At the HSE06 hybrid DFT level, a Si atom (bonded to 4 O at 1.62 to 1.64 Å; 5.3 Å into the amorphous SiO2 from the interface) in a stack of ZrO<sub>2</sub> on SiO<sub>2</sub> (both amorphous) (remark: one small model of the interface) shows a net charge on Si from ground-state IAO population analysis of 1.84 e. According to r²SCAN + Landauer transport, W-decorated Σ11 (113)[1-10] STGB of FCC Cu (substitutional at Cu site, 3.14 solute atoms/nm²) (remark: this method missed its lab check on pure metals' clean boundaries; may not be converged) has an increase in resistance-area product over the clean boundary of 1 fΩ m², a specific resistance of 1.06 fΩ m², an average electron reflection coefficient of 54.7 % and a Landauer–Büttiker conductance per unit area of 0.5133 ×10¹⁵ S/m². At the ωB97M-V//ωB97X-D3(BJ) level, the gas-phase dissociation GaMe(OH)2⁻ → GaMe(OH) + OH⁻ (remark: not checked against measurements) shows an E<sub>diss</sub> at 0 K of 2.88 eV. At the transition-state theory on HSE06-D3(BJ)//r²SCAN+rVV10 level, the reaction C-H* + RuO4 → C-(RuO4·H)* at a full inhibitor layer of butyl(dimethylamino)dimethylsilane (bound by SiMe2(nBu)(NMe2) + H* → SiC6H15* + C2H7N; 0.7 per nm²) on methylated amorphous SiO2 (a model of SiOCH), with 2.8 Si-CH3 and 1.4 OH per nm² (1.45 nm² cell, gas at 10 Pa) (remark: not checked against measurements; one patch of a glass that a learned potential made; the product can fall back, so it assumes a further step that takes 1 s; the slab may have a lower form; with estimated vibrations) shows a log10 of the net rate per site in s⁻¹ at 150 °C, for this reaction in the absence of competing ones of -8.6, a log10 of the net rate per site in s⁻¹ at 250 °C, for this reaction in the absence of competing ones of -6.9 and a log10 of the net rate per site in s⁻¹ at 350 °C, for this reaction in the absence of competing ones of -5.7.